We ran RPBE on rescaled r2SCAN geometries on a free-standing [100] nanowire (d = 0.63 nm) of Ta₂Si (space group No. 140) (12 atoms per repeat, as Ta8Si4, 300 K, current along the wire) (remark: not checked against measurements; very sensitive to the Fermi level) and found that its ballistic conductance at -0.2 eV relative to the Fermi level is 1.75 G₀, its ballistic conductance at -0.1 eV relative to the Fermi level is 2.13 G₀, its ballistic conductance at +0.1 eV relative to the Fermi level is 1.42 G₀ and its ballistic conductance at +0.2 eV relative to the Fermi level is 1.77 G₀. When a free-standing [100] nanowire (d = 1.5 nm) of Os₂Al₃ (space group No. 139) (40 atoms per repeat, as Al24Os16, 300 K, current along the wire) is calculated with r2SCAN (remark: not checked against measurements; magnetic here, unlike the bulk, perhaps spuriously; functionals differ widely on its moments; its moments gain little, and may vanish with more k-points), the G_ball is 13.5 G₀, the ballistic conductance normalised to cross-sectional area is 0.593 ×10¹⁵ S/m², the ballistic conductance per area normalized to the bulk value is 1.11, the fraction of bulk conductivity at the same constant scattering time is 0.802 and the ratio of majority-spin to total ballistic conductance is 50 %. When a free-standing 0.44 nm diameter [111] nanowire of RuAl (space group Pm-3m) (6 atoms per repeat, as Al3Ru3, 300 K, current along the wire) is calculated with RPBE on rescaled r2SCAN geometries (remark: not checked against measurements), the ballistic conductance at -0.2 eV relative to the Fermi level is 3.29 G₀ and the ballistic conductance at +0.1 eV relative to the Fermi level is 1.82 G₀. When a free-standing [100] nanowire (d = 0.83 nm) of ZrSi₂ (space group No. 63) (12 atoms per repeat, as Zr4Si8, 300 K, current along the wire) is calculated with r2SCAN (remark: not checked against measurements; partly reconstructed from the ideal cut), the G_ball is 2.00 G₀, the ballistic conductance normalised to cross-sectional area is 0.285 ×10¹⁵ S/m², the ballistic conductance per area normalized to the bulk value is 0.860 and the fraction of bulk conductivity at the same constant scattering time is 0.486. We ran PBEsol + non-self-consistent spin-orbit coupling on rescaled r2SCAN geometries on a free-standing [001] nanowire (d = 0.93 nm) of PdSi (space group No. 62) (28 atoms per repeat, as Pd14Si14, 300 K, current along the wire) (remark: not checked against measurements; partly reconstructed from the ideal cut) and found that its G_ball is 1.99 G₀, its ballistic conductance normalised to cross-sectional area is 0.231 ×10¹⁵ S/m², its ballistic conductance per area normalized to the bulk value is 0.501 and its fraction of bulk conductivity at the same constant scattering time is 0.206. When a free-standing 0.97 nm diameter [10-10] nanowire of NbSi2 (space group P6222) (42 atoms per repeat, as Nb14Si28, 300 K, current along the wire) is calculated with PBEsol + non-self-consistent spin-orbit coupling on rescaled r2SCAN geometries (remark: not checked against measurements), the G_ball is 2.50 G₀, the ballistic conductance normalised to cross-sectional area is 0.264 ×10¹⁵ S/m², the ballistic conductance per area normalized to the bulk value is 0.756 and the fraction of bulk conductivity at the same constant scattering time is 0.554. We ran RPBE on rescaled r2SCAN geometries on a free-standing [110] nanowire (d = 0.44 nm) of RhSi (space group No. 198) (8 atoms per repeat, as Rh4Si4, 300 K, current along the wire) (remark: not checked against measurements; partly reconstructed from the ideal cut; run without spin, though it may be magnetic) and found that its ballistic conductance at -0.1 eV relative to the Fermi level is 1.58 G₀. When a free-standing 2.3 nm diameter [110] nanowire of Au (space group Fm-3m) (69 atoms per repeat, 300 K, current along the wire) is calculated with r2SCAN (remark: not checked against measurements), the G_ball is 49.0 G₀, the ballistic conductance normalised to cross-sectional area is 0.913 ×10¹⁵ S/m², the ballistic conductance per area normalized to the bulk value is 1.01 and the fraction of bulk conductivity at the same constant scattering time is 0.867. We ran PBEsol + non-self-consistent spin-orbit coupling on rescaled r2SCAN geometries on a free-standing 0.92 nm diameter [100] nanowire of Ru2Al3 (space group I4/mmm) (15 atoms per repeat, as Al9Ru6, 300 K, current along the wire) (remark: not checked against measurements) and found that its ballistic conductance at -0.2 eV relative to the Fermi level is 7.65 G₀, its ballistic conductance at -0.1 eV relative to the Fermi level is 6.45 G₀, its ballistic conductance at +0.1 eV relative to the Fermi level is 6.82 G₀ and its ballistic conductance at +0.2 eV relative to the Fermi level is 6.14 G₀. We ran PBEsol on rescaled r2SCAN geometries on a free-standing [0001] nanowire (d = 0.43 nm) of Cu₂Al₃ (space group No. 164) (5 atoms per repeat, as Al3Cu2, 300 K, current along the wire) (remark: not checked against measurements) and found that its ballistic conductance at -0.2 eV relative to the Fermi level is 1.02 G₀, its ballistic conductance at -0.1 eV relative to the Fermi level is 1.49 G₀, its ballistic conductance at +0.1 eV relative to the Fermi level is 1.98 G₀ and its ballistic conductance at +0.2 eV relative to the Fermi level is 1.57 G₀. When a free-standing 0.56 nm diameter [111] nanowire of OsSi (space group Pm-3m) (10 atoms per repeat, as Os5Si5, 300 K, current along the wire) is calculated with RPBE on rescaled r2SCAN geometries (remark: not checked against measurements; partly reconstructed from the ideal cut; its moments gain little, and may vanish with more k-points), the ballistic conductance at -0.2 eV relative to the Fermi level is 3.10 G₀, the ballistic conductance at -0.1 eV relative to the Fermi level is 2.38 G₀, the ballistic conductance at +0.1 eV relative to the Fermi level is 2.20 G₀ and the ballistic conductance at +0.2 eV relative to the Fermi level is 2.94 G₀. When a free-standing [001] nanowire (d = 1.51 nm) of TiSi₂ (space group No. 63) (45 atoms per repeat, as Ti15Si30, 300 K, current along the wire) is calculated with PBEsol on rescaled r2SCAN geometries (remark: not checked against measurements), the G_ball is 5.86 G₀, the ballistic conductance normalised to cross-sectional area is 0.257 ×10¹⁵ S/m², the ballistic conductance per area normalized to the bulk value is 0.670, the fraction of bulk conductivity at the same constant scattering time is 0.308 and the ratio of majority-spin to total ballistic conductance is 50 %.